Compound; Symmetry; System; Method; Density-of-states mass of the holes in HSE06 without spin-orbit coupling [mₑ]
Na6Ge2S7; C2/c; carriers: holes; HSE06 without spin-orbit coupling, at 300 K; 8.52
Co2Si-type Sr2Ge; -; carriers: holes; HSE06 without spin-orbit coupling, at 300 K; 1.34